Si5C7 [Amm2] (at 0.5 GPa) was studied in r²SCAN+rVV10, where its d$_{max}$ from C to its first coordination shell equals 1.734 angstrom and its volumetric strain equals -1.891 %.